PBEsol predicts that P substituting for Si at the (112)[1-10] symmetric tilt grain boundary in C11b WSi2 (one solute atom per 0.82 nm²) (remark: not checked against measurements; the solute relaxes over 1 Å off that site) has a segregation energy from a substitutional site in bulk WSi2 (negative if bound) (most stable site) of -0.82 eV.